Calculated properties

Pt2SrBaAs2 (P-3m1, #164) (-3% strain along the [11-20] axis, no transverse cell relaxation) was studied in PBEsol, where its average nearest-neighbor distance equals 2.722 Å, its minimum first-shell coordination distance d_min of Pt equals 2.426 Å and its longest Pt–X distance (X = first-shell neighbor) equals 2.437 Å. Within PBEsol, Al3InSc3N7 (I4mm, #107) (sheared by +4.5% between the [110] and [001] axes) is found to have an average nearest-neighbor distance of 2.045 Å, a minimum first-shell coordination distance d_min of In of 2.191 Å and a longest In–X distance (X = first-shell neighbor) of 2.400 Å. Within r2SCAN, HfPbO3 (Pm-3m, #221) (lattice parameters set to PbTiO3 values) is found to have an average nearest-neighbor distance of 2.133 Å and a ⟨d⟩ from the Hf site to its 6 NNs of 1.970 Å. Within PBE, GaInBi2O6 (P-6m2, #187) (lattice parameters set to Y2InGaO6 values) is found to have an average nearest-neighbor distance of 2.058 Å and a ⟨d⟩ from the Bi site to its 6 NNs of 2.339 Å. Within PBE, PbZn2Cd2GeO8 (Pmm2, #25) (sheared by +4.5% between the [100] and [010] axes) is found to have an average nearest-neighbor distance of 2.023 Å, a minimum first-shell coordination distance d_min of Pb of 2.083 Å and a longest Pb–X distance (X = first-shell neighbor) of 2.274 Å. MoWO6 (P4mm, #99) (-2.4% (001) biaxial strain, out-of-plane dimension fixed) was studied in PBEsol, where its average nearest-neighbor distance equals 1.795 Å and its longest Mo–X distance (X = first-shell neighbor) equals 1.856 Å. Within PBE, MoRu6Si6 (P6/mmm, #191) (lattice parameters set to Co6MoSi6 values) is found to have an average nearest-neighbor distance of 2.345 Å and a ⟨d⟩ from the Ru site to its 10 NNs of 2.403 Å. Within PBEsol, Cu2CaGe2 (I4/mmm, #139) (lattice parameters set to CeCu2Ge2 values) is found to have an average nearest-neighbor distance of 2.561 Å and a ⟨d⟩ from the Ca site to its 16 NNs of 3.193 Å. Within PBEsol, VInO3 (Pnma, #62) (lattice parameters set to InCrO3 values) is found to have an average nearest-neighbor distance of 2.006 Å and a ⟨d⟩ from the V site to its 6 NNs of 1.981 Å. NbPb2ScO6 (Pmm2, #25) (sheared by +1.5% between the [010] and [001] axes) was studied in PBE, where its average nearest-neighbor distance equals 2.043 Å, its minimum first-shell coordination distance d_min of Nb equals 1.809 Å and its longest Nb–X distance (X = first-shell neighbor) equals 2.039 Å. K3CsCl4 (R-3m, #166) (-2.4% strain along the [11-20] axis, no transverse cell relaxation) was studied in PBE, where its average nearest-neighbor distance equals 3.209 Å, its minimum first-shell coordination distance d_min of Cl equals 3.176 Å and its longest Cl–X distance (X = first-shell neighbor) equals 3.457 Å. An ultrathin sheet of MoV2O8 (ε = +1% along the shortest lattice translation, zero transverse strain) was studied in r2SCAN, where its average nearest-neighbor distance equals 1.712 Å, its geometric thickness (center to center of the outermost atoms) equals 4.291 Å, its minimum first-shell coordination distance d_min of O equals 1.561 Å and its longest O–X distance (X = first-shell neighbor) equals 1.968 Å.